Calculations on a free-standing (001) film of 6 cation layers cut from tetragonal (P42/nmc) HfO2 (indexed on a 3.6 × 3.6 × 5.2 Å cell, with 2 × (O replaced by NH) on each face per 25 Å² cell) with PBEsol on r²SCAN+rVV10 geometries (remark: not checked against measurements; it may have no barrier to the lower form; only metastable) yield a surface energy γ (mean of both faces, relative to the crystal and free NH3 and H2O at 0 K) of 2.75 J/m^2, a ΔE vs. bulk m-phase (P21/c) and free NH3 and H2O at 0 K of 862.3 meV per cation and an E_sub per O replaced by NH (referenced to the clean slab, NH3 consumed, H2O formed, negative if favored) of 1.037 eV.

With LDA on r²SCAN+rVV10 geometries, we obtain for a free-standing (111) slab of polar orthorhombic (Pca21) ZrO2 with 5 cation layers (biaxially strained by +1.5%, positive and negative faces capped with OH⁻ and H⁺ respectively, 1 of each per 47 Å² cell, polar axis [001]) (remark: not checked against measurements) a surface energy γ (mean of both faces, relative to the equally strained crystal and free H2O at 0 K) of 1.18 J/m^2, an energy relative to the bulk monoclinic (P21/c) phase without strain and free H2O at 0 K of 424.0 meV per cation, an E_bulk(parent crystal, same strain) − E_bulk(monoclinic P21/c, unstrained) of 77.5 meV per cation and a reaction energy relative to the bare film per pair of charges added to the surfaces, with uptake of H2O (negative if favorable) of -2.055 eV.